DFT results

GGA-PBE gives L10 CuNi (remark: doubtful) a density of states within about 0.2 eV of the Fermi level of 1.207 states/eV per atom.
SCAN predicts that SiAl2 [P-3m1] (on the lattice of GaAl2) has a density of states within about 0.2 eV of the Fermi level of 0.396 states/eV per atom.
GGA-PBE gives AlCo [R-3m] a density of states within about 0.2 eV of the Fermi level of 0.882 states/eV per atom, a mean Fermi velocity of 3.493 10⁵ m/s, a spin polarisation near the Fermi level of -27.70 % and a largest spin moment on one atom of 0.657 μB.
LDA (VWN) gives hcp Mg [P63/mmc] (at 1.5 GPa) (remark: doubtful) a density of states within about 0.2 eV of the Fermi level of 0.371 states/eV per atom.
r²SCAN gives MoTiN2 [R-3m] a density of states within about 0.2 eV of the Fermi level of 0.527 states/eV per atom and a mean Fermi velocity of 5.424 10⁵ m/s.
GGA-PBEsol gives PbSiGe2 [P3m1] a density of states within about 0.2 eV of the Fermi level of 0.204 states/eV per atom.
MS2 gives an isolated sheet of NiO (+1% biaxial strain in its plane) a density of states within about 0.2 eV of the Fermi level of 0.541 states/eV per atom, a spin polarisation near the Fermi level of -46.57 %, a largest spin moment on one atom of 1.083 μB, an energy relative to the unstrained cell of 3.933 meV/atom and a mean in-plane stress, positive in tension of 1.993 N/m.
rev-vdW-DF2 gives GeGa2Te4 [R-3m] (at 4.5 GPa) a density of states within about 0.2 eV of the Fermi level of 0.525 states/eV per atom.
GGA-PBE gives L12 FePd3 a density of states within about 0.2 eV of the Fermi level of 0.915 states/eV per atom, a mean Fermi velocity of 2.941 10⁵ m/s, a spin polarisation near the Fermi level of -50.33 % and a largest spin moment on one atom of 3.292 μB. In the lab, it shows an ordered moment of 2.7 μB (Cu3Au type, for Fe).
r2SCAN+rVV10 predicts that NbWS4 [P-6m2] has a density of states within about 0.2 eV of the Fermi level of 0.412 states/eV per atom.
r2SCAN+rVV10 gives Sb2RuCoO6 [P4mm] a density of states within about 0.2 eV of the Fermi level of 0.459 states/eV per atom, a spin polarisation near the Fermi level of -60.76 % and a largest spin moment on one atom of 2.744 μB.
GGA-PBEsol predicts that Pt2Si [I4/mmm] (+2.4% biaxial strain in the (110) plane) has a density of states within about 0.2 eV of the Fermi level of 0.255 states/eV per atom, a mean Fermi velocity of 10.39 10⁵ m/s, an energy relative to the unstrained cell of 23.86 meV/atom and a mean in-plane stress, positive in tension of 9.928 GPa.